We ran LDA on ordered W<sub>0.5</sub>Mo<sub>0.5</sub>SeTe (P3m1) and found that its calculated band gap is 0.68 eV. When Sn5Ge4Si (Cm) (+3% uniaxial strain along [010], other dimensions held) is calculated with PBEsol, the calculated band gap is 0.00 eV. We ran optB88-vdW on HfSnS<sub>2</sub>Se<sub>2</sub> (P3m1) (external pressure of 2 GPa) and found that its calculated band gap is 0.65 eV. When ordered Ta<sub>0.8</sub>Nb<sub>0.2</sub>C (I4/mmm) (under +2.4% shear between [001] and [110]) is calculated with PBE, the calculated band gap is 0.00 eV. When Al<sub>5</sub>InN<sub>6</sub> (P-3m1) is calculated with r2SCANh, the calculated band gap is 4.63 eV. When CoNi<sub>2</sub>Cu<sub>3</sub>Sn<sub>2</sub> (Pm) (-3% strain applied along the [100] axis) is calculated with LDA, the calculated band gap is 0.00 eV. When YTaO<sub>4</sub> (yttrium orthotantalate) (P-4m2) is calculated with GW (G0W0@PBE), the calculated band gap is 3.66 eV. Measurements on YTaO4 (phase not stated) find an optical gap of 5.0 eV (luminescence excitation spectrum). When ordered PbZr<sub>0.5</sub>Ti<sub>0.5</sub>O<sub>3</sub> (Amm2) (biaxially strained by -2.25% in the (001) plane, cell otherwise fixed) is calculated with PBE+U, the calculated band gap is 2.25 eV. We ran GW (G0W0@PBEsol) on ordered InSe<sub>0.5</sub>S<sub>0.5</sub> (R3m) and found that its calculated band gap is 1.13 eV. We ran HSE06@PBE on SnPt<sub>3</sub>S<sub>4</sub>Se<sub>4</sub> (P2/m) and found that its calculated band gap is 0.57 eV. We ran PBEsol+U on cubic barium metatitanate (+1% strain applied along the [001] axis) and found that its calculated band gap is 2.17 eV. Experiment gives unstrained BaTiO3 (Pm-3m) a band gap of 3.41 eV (thermal gap from high-temperature equilibrium conductivity (above 600 C), conductivity minimum vs PO2). We ran HSE06@PBE on β-tetrabromogermane (external pressure of 1 GPa) and found that its calculated band gap is 4.11 eV.